## ordered NaTa$_{0.5}$Nb$_{0.5}$O$_3$ (No. 146), under biaxial strain of +1% in the (0001) plane
r2SCAN meta-GGA results
energy relative to the unstrained cell: 1.807 meV/atom
mean in-plane stress, positive in tension: 2.474 GPa

## Co$_2$RhRu (No. 156), under biaxial strain of +1.5% in the (0001) plane
PET-OMat-S (machine-learned potential) results
energy relative to the unstrained cell: 7.450 meV/atom
mean in-plane stress, positive in tension: 6.112 GPa

## CsCl-type cesium auride, -1.2% uniaxial strain parallel to [001]
SevenNet-l3i5+D3(BJ) (machine-learned potential) results
energy relative to the unstrained cell: 0.322 meV/atom
uniaxial stress, positive in tension: -0.225 GPa

## hexagonal lanthana, under biaxial strain of -3% in the (0001) plane
PET-OMat-S+D3(BJ) (machine-learned potential) results
energy relative to the unstrained cell: 21.49 meV/atom
mean in-plane stress, positive in tension: -7.351 GPa